Computed values

Calculations on a germanium dopant on an indium site (next to 6 Pd) in Y₂PtPd₃In₂ (P3m1) (1 in 8) with r²SCAN yield a lattice constant a of 4.544 Å, a lattice constant c of 8.968 Å, a mean distance from the doped site to its 6 nearest neighbours of 2.640 Å and a change in volume per atom of -1.024 %.